Simulation summary

Li (Im-3m) (+1.2% uniaxial strain along [001]) was studied in MEAM (force field), where its strain-induced change in total energy equals 0.615 meV per atom and its longitudinal stress in uniaxial tension (+) or compression (−) equals 0.062 GPa. ordered Sn0.5Ge0.5O2 (No. 119) (+2% biaxial strain in (001), no Poisson relaxation) was studied in rigid-ion Morse (force field), where its strain-induced change in total energy equals 13.74 meV per atom and its average of the two in-plane principal stresses (tension taken as positive) equals 8.866 GPa. Within CHGNet 0.3.0 (machine-learned potential), Cr3Si-type V3Pt (uniaxial strain ∥ [110]: +1.5%, transverse dimensions constant) is found to have a strain-induced change in total energy of 2.213 meV per atom and a longitudinal stress in uniaxial tension (+) or compression (−) of 3.595 GPa. Within DFT-LDA, Cu3Au-type Pd3Sn (+1.5% biaxial strain in (111), no Poisson relaxation) is found to have a strain-induced change in total energy of 9.126 meV per atom and an average of the two in-plane principal stresses (tension taken as positive) of 6.115 GPa.